compound	space group	case	functional	remark	me* [m_0]
KMgBiI₆	P312	-	GGA-PBEsol	-	0.91
CsK₂TlCl₄	P2/m	-	GGA-PBEsol	-	0.67
ordered Ba₀.₂₅Sr₀.₇₅ZrO₃	P4̄2m	-	r²SCAN	-	0.67
ordered ZnTe₀.₅S₀.₂₅Se₀.₂₅	Cm	-	WC	-	0.11
TlPbBr₃	R3̄c	-	r²SCAN	-	0.66
Zn₂LaBiO₆	R3̄	[112̄0], [11̄00] shear strain component = +1.8%	N12	-	0.52
KAg₃CdC₆N₆	P312	-	GGA-PBEsol	doubtful: it relaxed to a cell whose proportions differ from the given one's by over 8%	0.50
hexagonal lanthanum(III) oxide	P3̄m1	-	HSE	-	1.00